Simulation summary

compound	space group	theory	result
K₂LuO₈RbV₂	P3̄m1	r2SCAN	mean electron mass 1.80 electron masses
zirconium cobalt boride ZrCoB₄	Pbam	r2SCAN	resistivity times mean free path along worst axis 32.0 ×10⁻¹⁶ Ω m²
EuFSbZn	P4/nmm	r2SCAN	gap slope with pressure 6.2 meV/GPa; theoretical gap slope with log volume -0.32 eV; theoretical least direct gap slope with log volume -0.32 eV; log moment slope with log volume 0.03; hydrostatic bulk modulus 51.2 GPa
AsP₂Pd₈	C2/m	r2SCAN	mean Bader basin volume (Pd) 15.3 Å³; mean Bader basin volume (As) 15.0 Å³; mean Bader basin volume (P) 12.4 Å³
intermetallic BaPtCd₂	Cmcm	r2SCAN	mean Bader basin volume (Ba) 27.4 Å³; mean Bader basin volume (Pt) 27.2 Å³; mean Bader basin volume (Cd) 25.0 Å³
NbCo4Au	F-43m	r2SCAN	theoretical band gap 0.00 eV
V4CoGaC2	P-6m2	r2SCAN	mean Bader basin volume (V) 9.2 Å³; mean Bader basin volume (Co) 15.5 Å³; mean Bader basin volume (Ga) 17.3 Å³; mean Bader basin volume (C) 10.3 Å³
cerium protactinium hafnium nitride Ce₂PaHfN₄	P2/m	r2SCAN	volume 14.7 Å³ per atom